DFT results

Task: estimate the rev-vdW-DF2 result for tricarbonyl(1,3-cyclohexadiene)ruthenium adsorbed on bare Mo(110) (coverage 0.89 × 10¹⁴ cm⁻², molecular state).
Answer: shortest interfacial Ru-Mo bond, adsorbate Ru to substrate Mo 2.75 Å

Q: What does B2GP-PLYP-D3(BJ)//ωB97X-D3(BJ) give for the MgH⁺ + NH₂⁻ channel in the electron-impact ion-pair dissociation of gas-phase MgH(NH₂) (remark: not checked against measurements)?
A: The Eth (thermochemical, 0 K) is 9.91 eV.

Task: estimate the scalar-relativistic Hartree-Fock result for an isolated system of one neutral lithium atom and one neutral niobium atom (lowest-energy electronic solution found, vs. two non-interacting atoms) (remark: not checked against measurements).
Answer: two-body interaction energy at 0.1 Å separation 8470.8 eV, two-body interaction energy at 0.125 Å separation 5854.2 eV, two-body interaction energy at 0.15 Å separation 4235.7 eV, two-body interaction energy at 0.2 Å separation 2464.5 eV, two-body interaction energy at 0.25 Å separation 1598.5 eV and two-body interaction energy at 0.3 Å separation 1107.2 eV

Task: estimate the transition-state theory on rev-vdW-DF2//r2SCAN+rVV10 result for the reaction aniline → C6H6N* + H* (by C-H scission) on bare WC(0001), ending in W (A = 0.88 nm², P = 10 Pa) (remark: this method missed its lab check on sticking probabilities; assumes that the H is carried off; with estimated vibrations).
Answer: log10 of the net rate per site in s⁻¹ at 150 °C, ignoring competing reactions 0.5, log10 of the net rate per site in s⁻¹ at 250 °C, ignoring competing reactions 3.0, log10 of the net rate per site in s⁻¹ at 350 °C, ignoring competing reactions 4.2 and log10 of the net rate per site in s⁻¹ at 450 °C, ignoring competing reactions 4.3

Task: estimate the ωB97X-D3(BJ) result for gaseous ReCl2⁻ (quintet, anion of: rhenium dichloride).
Answer: q_Hirshfeld(Re) -0.21 e, q_Hirshfeld per Cl atom -0.40 e, Re Hirshfeld spin population 3.69 and per-atom Cl Hirshfeld spin population 0.15

Task: estimate the PBEsol on r2SCAN geometries result for an extra Al atom in amorphous HfSiO4 (charge +3, mean over cells) (remark: not checked against measurements; a learned potential made the glass).
Answer: overall barrier to travel 10 Å from the most stable position 3.02 eV

Q: What does ωB97X-D3(BJ) give for gaseous GaHI2⁺ (doublet, cation of: hydridodiiodogallium)?
A: The vibrational wavenumber in the harmonic approximation (mode 1 out of 6, lowest first) is 105 1/cm, the vibrational wavenumber in the harmonic approximation (mode 2 out of 6, lowest first) is 204 1/cm, the vibrational wavenumber in the harmonic approximation (mode 3 out of 6, lowest first) is 278 1/cm, the vibrational wavenumber in the harmonic approximation (mode 4 out of 6, lowest first) is 431 1/cm, the vibrational wavenumber in the harmonic approximation (mode 5 out of 6, lowest first) is 475 1/cm and the vibrational wavenumber in the harmonic approximation (mode 6 out of 6, lowest first) is 2158 1/cm.

Q: What does transition-state theory on HSE06-D3(BJ)//r2SCAN+rVV10 give for the reaction SnCl4 → SnCl3* + Cl* on p(2×2) asymmetric-dimer structure of clean Si(100) (A = 1.18 nm², P = 10 Pa) (remark: r2SCAN+rVV10 missed its lab check on sticking probabilities; a lower, reacted state exists; an upper limit; no saddle was found)?
A: The log10 of the reactive sticking coefficient at 250 °C is 0.0.